First-principles data

Crystal, Symmetry, Method, Remark, Maximum zone-center phonon frequency (no LO-TO splitting) [cm⁻¹]
Sn2BrI3, P3m1, BLYP+D3, without LO-TO splitting, 145